Computed values

| Compound | Space group | System | Method | Remark | Result |
|---|---|---|---|---|---|
| GeC | Pm | +1% uniaxial strain along [100] | PBE | - | density of states within about 0.4 eV of the Fermi level 0.241 states/eV per atom; energy relative to the unstrained cell 0.655 meV/atom; uniaxial stress, positive in tension 1.856 GPa |
| ordered K0.5Na0.5HO | Pm, no. 6 | keeping the RbNaH2O2 lattice | GW (G₀W₀@PBE) | - | calculated smallest direct gap 5.388 eV |
| ordered Si0.5Ge2.5N4 | Pm, no. 6 | under biaxial strain of -0.8% in the (001) plane | PBEsol | - | volume 12.1 Å³/atom |
| ordered GaP0.5As0.5 | P3m1, no. 156 | under biaxial strain of +1.5% in the (0001) plane | r2SCAN | - | mean electron mass 0.16 m_e |
| TaVMoO8 | Cm, no. 8 | [001] axis strained uniaxially by -1% | HSE06 | - | calculated smallest direct gap 2.817 eV |
| Fe3Co3Ni4 | P4mm, no. 99 | [001] axis strained uniaxially by +1% | MEAM (force field) | - | volume 11.4 Å³/atom |
| MgGa2P2 | P63/mmc, no. 194 | - | PET-OMAD-S (machine-learned potential) | without LO-TO splitting | top optical phonon 307 cm-1 |
| WVS4 | - | atomically thin sheet, both in-plane lattice constants changed by +1.6% | PBEsol | - | work function 5.95 eV |
| ordered Sn0.5Si0.5O2 | C2/m, no. 12 | under biaxial strain of +1% in the (100) plane | PBEsol | - | volume 19.5 Å³/atom |
| ordered TiCl1.5I1.5 | Amm2, no. 38 | - | PBE+D3(BJ) | - | longest distance from Ti to its first shell of neighbours 3.047 Å |
| cubic Ba2BiSbO6 | - | under biaxial strain of +1.2% in the (001) plane | PBE | - | hole mass (harmonic mean over directions) 0.671 m_e; energy relative to the unstrained cell 3.342 meV/atom; mean in-plane stress, positive in tension 2.928 GPa |
| Sn2GeSiO8 | C2/m | - | rigid-ion Morse (force field) | - | bulk modulus 237 GPa |